compound & space group & case & method & result \\
\hline
rhombohedral Ga4PBiSb2 & R3m, rhombohedral & - & DFT (PBEsol) & mean density of states in a window of roughly ±0.2 eV centred on EF 0.082 states/eV per atom \\
trigonal La3Ag2Al & P-3m1, trigonal & - & GAM & mean density of states in a window of roughly ±0.2 eV centred on EF 1.205 states/eV per atom \\
Y2SnN & R-3m & - & r2SCAN meta-GGA & mean density of states in a window of roughly ±0.2 eV centred on EF 0.266 states/eV per atom; Fermi velocity averaged over the Fermi surface 6.074 10⁵ m/s; direction-averaged Drude plasma frequency 3.872 eV; ab-plane unscreened plasma frequency 4.488 eV; (ρλ)_avg over directions 22.69 10⁻¹⁶ Ω m²; resistivity–mean free path product in the basal plane 17.37 10⁻¹⁶ Ω m² \\
cubic TiCu3 & Pm-3m, cubic & - & BEEF-vdW & mean density of states in a window of roughly ±0.2 eV centred on EF 1.391 states/eV per atom; Fermi velocity averaged over the Fermi surface 2.436 10⁵ m/s; spin polarization near EF 37.15 %; maximum local spin moment 0.862 μB \\
orthorhombic WAlO4 & Cmmm, orthorhombic & uniaxial strain ∥ [001]: -4.5%, transverse dimensions constant & DFT (PBEsol) & mean density of states in a window of roughly ±0.2 eV centred on EF 0.186 states/eV per atom; strain energy Es 32.39 meV atom⁻¹; uniaxial normal stress (compression negative) -24.67 GPa \\
orthorhombic ZnAsTe & Pmn2_1, orthorhombic & cell parameters taken from CoAsTe & SG4 & mean density of states in a window of roughly ±0.2 eV centred on EF 0.383 states/eV per atom \\
orthorhombic HfTiN2 & Pmma, orthorhombic & - & mBEEF & mean density of states in a window of roughly ±0.2 eV centred on EF 0.329 states/eV per atom \\
rhombohedral Ca2IrPt3 & R-3m, rhombohedral & - & AM05 & mean density of states in a window of roughly ±0.2 eV centred on EF 0.415 states/eV per atom \\
trigonal ZrTaNb2N4 & P3m1, trigonal & - & DFT-LDA & mean density of states in a window of roughly ±0.2 eV centred on EF 0.208 states/eV per atom \\
Hf2RuSi2 & Immm & - & HSE06 hybrid DFT & mean density of states in a window of roughly ±0.2 eV centred on EF 0.393 states/eV per atom; G_VRH 112.6 GPa; Young's modulus E in the Hill approximation 282.8 GPa; Voigt-Reuss-Hill Poisson ratio ν_VRH 0.256; longitudinal wave velocity of the polycrystalline aggregate 5.705 km/s; vt (polycrystal) 3.268 km/s \\
hexagonal BaCdCu & P-6m2, hexagonal & - & DFT (PBEsol) & mean density of states in a window of roughly ±0.2 eV centred on EF 0.650 states/eV per atom; Fermi velocity averaged over the Fermi surface 5.492 10⁵ m/s; G_VRH 9.86 GPa; Young's modulus E in the Hill approximation 27.09 GPa; elastic tensor component C11 57.23 GPa; elastic tensor component C12 43.81 GPa \\
monoclinic LaN2 & C2/c, monoclinic & - & GAM & mean density of states in a window of roughly ±0.2 eV centred on EF 0.659 states/eV per atom \\
tetragonal Rh3CuAl4 & P4/mmm, tetragonal & - & HSE06 hybrid DFT & mean density of states in a window of roughly ±0.2 eV centred on EF 0.171 states/eV per atom \\
trigonal Ba2AlAu & P3m1, trigonal & cell parameters taken from Ba2MgAu & r2SCAN meta-GGA & mean density of states in a window of roughly ±0.2 eV centred on EF 1.159 states/eV per atom; Fermi velocity averaged over the Fermi surface 2.611 10⁵ m/s; direction-averaged Drude plasma frequency 2.443 eV; ab-plane unscreened plasma frequency 2.511 eV; intraband plasma energy for polarisation parallel to the c axis 2.302 eV; (ρλ)_avg over directions 26.86 10⁻¹⁶ Ω m² \\
tetragonal SrMg2Sn2 & I4/mmm, tetragonal & uniaxially strained by -1.2% along [110] & LAK & mean density of states in a window of roughly ±0.2 eV centred on EF 0.311 states/eV per atom; strain energy Es 0.632 meV atom⁻¹; uniaxial normal stress (compression negative) -0.535 GPa \\
orthorhombic Mo2RuNi & Pmmm, orthorhombic & - & DFT (PBEsol) & mean density of states in a window of roughly ±0.2 eV centred on EF 0.932 states/eV per atom; Fermi velocity averaged over the Fermi surface 3.574 10⁵ m/s; G_VRH 111.2 GPa; Young's modulus E in the Hill approximation 294.9 GPa; direction-averaged Drude plasma frequency 6.162 eV; (ρλ)_avg over directions 7.137 10⁻¹⁶ Ω m² \\
tetragonal FeNi3Al4 & P4/mmm, tetragonal & biaxially strained by +2.4% in the (100) plane & HSE06 hybrid DFT & mean density of states in a window of roughly ±0.2 eV centred on EF 0.292 states/eV per atom; strain energy Es 11.47 meV atom⁻¹; mean in-plane stress σ∥ (positive = tensile) 6.553 GPa \\
V4GaGeC2 & P-6m2 & - & DFT-LDA & mean density of states in a window of roughly ±0.2 eV centred on EF 0.567 states/eV per atom \\
MoAl5 & P-62m & - & HSE06 hybrid DFT & mean density of states in a window of roughly ±0.2 eV centred on EF 0.440 states/eV per atom \\
orthorhombic MgZr3Cu2NiAl2 & Amm2, orthorhombic & - & r2SCAN+SOC & mean density of states in a window of roughly ±0.2 eV centred on EF 0.602 states/eV per atom \\
CrB-type TaB & - & biaxially strained by -0.8% in the (001) plane & WC & mean density of states in a window of roughly ±0.2 eV centred on EF 0.206 states/eV per atom; Fermi velocity averaged over the Fermi surface 6.587 10⁵ m/s \\
rhombohedral MgCd2SnO4 & R3m, rhombohedral & - & r2SCAN meta-GGA & mean density of states in a window of roughly ±0.2 eV centred on EF 0.081 states/eV per atom \\
Sc3PtGa5 & P-62m & - & WC & mean density of states in a window of roughly ±0.2 eV centred on EF 0.258 states/eV per atom \\
TaVMoRu & P4mm & +0.5% biaxial strain in the (100) plane & DFT (PBEsol) & mean density of states in a window of roughly ±0.2 eV centred on EF 0.468 states/eV per atom; Fermi velocity averaged over the Fermi surface 3.714 10⁵ m/s; strain energy Es 1.158 meV atom⁻¹; mean in-plane stress σ∥ (positive = tensile) 2.474 GPa \\
trigonal Hf2S & P-3m1, trigonal & - & HSE06 hybrid DFT & mean density of states in a window of roughly ±0.2 eV centred on EF 0.208 states/eV per atom; Fermi velocity averaged over the Fermi surface 6.322 10⁵ m/s \\
orthorhombic Y4SbS3 & Cmmm, orthorhombic & - & MS-B86bl & mean density of states in a window of roughly ±0.2 eV centred on EF 0.372 states/eV per atom \\
tetragonal TiNbGe & P4/nmm, tetragonal & - & DFT-LDA & mean density of states in a window of roughly ±0.2 eV centred on EF 0.646 states/eV per atom \\
hexagonal NbRuZn & P6_3/mmc, hexagonal & - & HISS+SOC & mean density of states in a window of roughly ±0.2 eV centred on EF 0.547 states/eV per atom \\
TaSe2 & R-3m & +2% biaxial strain in the (0001) plane & rVV10 & mean density of states in a window of roughly ±0.2 eV centred on EF 0.642 states/eV per atom; Fermi velocity averaged over the Fermi surface 4.267 10⁵ m/s; strain energy Es 7.666 meV atom⁻¹; mean in-plane stress σ∥ (positive = tensile) 2.517 GPa \\
hexagonal Ti3Ir2NiAl3 & P-62m, hexagonal & biaxially strained by +1.5% in the (0001) plane & DFT (PBEsol) & mean density of states in a window of roughly ±0.2 eV centred on EF 0.459 states/eV per atom; strain energy Es 6.638 meV atom⁻¹; mean in-plane stress σ∥ (positive = tensile) 4.659 GPa \\
rhombohedral LiCaRuGa3 & R3m, rhombohedral & biaxially strained by -0.75% in the (0001) plane & r2SCAN meta-GGA & mean density of states in a window of roughly ±0.2 eV centred on EF 0.572 states/eV per atom; strain energy Es 0.904 meV atom⁻¹; mean in-plane stress σ∥ (positive = tensile) -1.135 GPa \\
orthorhombic AuPd3 & Pmm2, orthorhombic & - & HSE12s & mean density of states in a window of roughly ±0.2 eV centred on EF 0.892 states/eV per atom; Fermi velocity averaged over the Fermi surface 3.525 10⁵ m/s \\